Within HSEsol, ordered Sc0.5In0.5N (space group Pmn21) is found to have a computed E_g^dir of 2.514 eV.
CdZnSeTe (space group I212121) was studied in HSE06, where its computed E_g^dir equals 1.563 eV.
Within LDA, Ba2AuN (space group R-3m) is found to have a computed E_g^dir of 0.668 eV.
TeSbBr (space group P3m1) (on the lattice of TeAsBr) was studied in rev-vdW-DF2, where its computed E_g^dir equals 0.663 eV.
Within LDA (VWN), CdI2-type SnSe2 is found to have a computed E_g^dir of 0.911 eV. In the lab, it shows a smallest direct gap of 1.97 eV (CdI2 type, single crystal, 77 K, allowed direct transitions, optical absorption edge).
YScF6 (space group Fm-3m) was studied in HSE06, where its computed E_g^dir equals 9.380 eV.
Within HSE06, ordered AlP0.8Sb0.2 (space group R3m) (-0.5% biaxial strain in the (0001) plane) is found to have a computed E_g^dir of 1.425 eV.
Within r2SCAN, Ga2BAs3 (space group I-4m2) is found to have a computed E_g^dir of 0.872 eV.